Calculated properties

r²SCAN gives La₂MgPt₃P₄ (space group No. 115) a volume per atom of 18.5 Å^3/atom.
r²SCAN predicts that W₂RuIr₅ (space group No. 38) has a volume-normalized absorption cross section of a small nanosphere in water (400–700 nm) of 5.9 μm²/μm³ and a volume-normalized absorption cross section of a small nanosphere in water (700–1350 nm) of 3.1 μm²/μm³.